Simulation summary

Formula; Case; Theory; Remark; Result
methylated a-SiO2 representing SiOCH, with surface densities of 2.8 nm⁻² for Si-CH3 and 1.4 nm⁻² for OH; reaction benzotriazole → C6H4N3* + H* (by N-H scission, opening one of the surface's Si-O bonds), A = 1.45 nm² per cell; r2SCAN+rVV10; "this method missed its lab check on barriers; one patch of a glass that a learned potential made; the slab may have a lower form"; "transition-state energy relative to the adsorbed state 1.89 eV; transition-state energy relative to the separated reactants 0.94 eV"
H-terminated Si(111) (one H per surface Si atom); etch step (*Si)GeH(OH)2 + HCl(g) → *SiH + GeHCl(OH)2(g) (HCl breaking the last Ge-Si back bond), simulation cell of 1.15 nm²; HSE06-D3(BJ)//r2SCAN+rVV10 with a CCSD(T) cluster correction; r2SCAN+rVV10 missed its lab check on barriers; "ΔE‡ relative to the adsorbed reactants 1.82 eV; transition-state energy relative to the separated reactants 1.53 eV; activation energy of the reverse reaction starting from the adsorbed products 2.02 eV"